Calculated properties

When Na substituting for Cu (site 2 of 2) in Cu2ZnSnS4 (I-4) (1 in 8) is calculated with DFT (PBEsol), the substitution energy is -0.81 eV.

When ordered Sn$_{0.3125}$Ge$_{0.125}$Si$_{0.5625}$ (P1, no. 1) is calculated with r2SCANh, the theoretical gap between filled and empty levels is 0.025 eV.

When Co2Pt (I4/mmm) is calculated with HSE06 hybrid DFT (remark: doubtful: it includes the strain energy of another functional's geometry), the formation energy is -0.20 eV/atom.

We ran DFT-LDA on Sc$_{6}$Sn$_{2}$S (P$\bar{3}$m1, no. 164) and found that its density of states within about 0.4 eV of the Fermi level is 1.126 states/eV per atom.

We ran MACE-MPA-0 (machine-learned potential) on Al substituting for B in HfV2B6 (P-31m) (1 in 18) and found that its substitution energy is 3.66 eV.

We ran HSE06 hybrid DFT on AuAg$_{4}$In (Cmmm, no. 65) and found that its density of states within about 0.2 eV of the Fermi level is 0.248 states/eV per atom.

We ran DFT-LDA on the (010) surface of AgIn5 (Cmmm) (6.5 Å film) (remark: doubtful: it includes the strain energy of another functional's geometry) and found that its surface energy is 0.52 J/m2.

When BaMnPtO$_{6}$(11$\bar{2}$0) (P312, no. 149) (7.7 Å slab) is calculated with HSE06 hybrid DFT, the largest spin moment on one atom is 2.733 μB.